Zn2KBSe3Cl2 [R32, rhombohedral] by DFT (PBEsol) → formation energy -0.8 eV per atom
GaAu2Ti3 [P4/mmm, tetragonal] by PET-OMAD-S (machine-learned potential) → formation energy -0.5 eV per atom
CaMo2O4 [I41/amd] by SOGGA11 → formation energy -1.5 eV per atom
NbSi [Fm-3m, cubic] by DFT (r2SCAN) → formation energy -0.2 eV per atom
tetragonal Fe2B [I4/mcm] by hybrid DFT (HSE06) → formation energy -0.2 eV per atom [experiment: formation enthalpy -71.2 kJ/mol (tetragonal)]
Ag5MgSr [I-4m2, tetragonal] by hybrid DFT (HSE06) → formation energy -0.2 eV per atom
ScZrRuIr [F-43m] by MACE-MPA-0 (machine-learned potential) → formation energy -0.8 eV per atom
Cd4SbAsBr2 [I-4, tetragonal] by r2SCAN+SOC (remark: doubtful: it includes the strain energy of another functional's geometry) → formation energy -0.5 eV per atom
Mg2AuN [R3m] by DFT (r2SCAN) → formation energy -0.7 eV per atom
Zr2TiNiSi4 [Pm] by DFT (PBEsol) → formation energy -0.7 eV per atom
ZrGe2 [Cmcm, orthorhombic] by hybrid DFT (HSE06) → formation energy -0.7 eV per atom
SnSi7 [Cmm2] by PET-OMAD-S (machine-learned potential) → formation energy 0.2 eV per atom
Ga2ScYN4 [P4/mmm, tetragonal] by vdW-DF3-opt1 → formation energy -0.9 eV per atom
PtPdNb [I4mm, tetragonal] by SCAN+rVV10 → formation energy -0.7 eV per atom
CaAgPtGe2 [I-4m2] by DFT (PBEsol) → formation energy -0.5 eV per atom
YAcK2Se4 [P2/m, monoclinic] by r2SCAN+SOC → formation energy -2.1 eV per atom
In3AlSb3As [Pmm2] by r2SCAN+SOC → formation energy -0.3 eV per atom
rutile SnO2 [P42/mnm] by PBEsol+D3(BJ) (remark: doubtful: it includes the strain energy of another functional's geometry) → formation energy -1.9 eV per atom [experiment: formation enthalpy -580.7 kJ/mol (tetragonal, 298 K)]
SnIn2I4 [C2/m, monoclinic] by MACE-MPA-0 (machine-learned potential) → formation energy -0.6 eV per atom
HfNbC [Fmmm] by DFT (PBEsol) → formation energy -0.2 eV per atom
Ag2InGaSe4 [I-4] by DFT (r2SCAN) → formation energy -0.5 eV per atom
Sc2GeSb2Te7 [P-3m1, trigonal] by DFT (r2SCAN) (remark: doubtful: it includes the strain energy of another functional's geometry) → formation energy -0.6 eV per atom
ordered InZr0.5Ti0.5 [P4mm, tetragonal] by DFT (PBEsol) → formation energy -0.1 eV per atom
PdAuCa2 [Fm-3m, cubic] by PET-OMat-S (machine-learned potential) → formation energy -0.7 eV per atom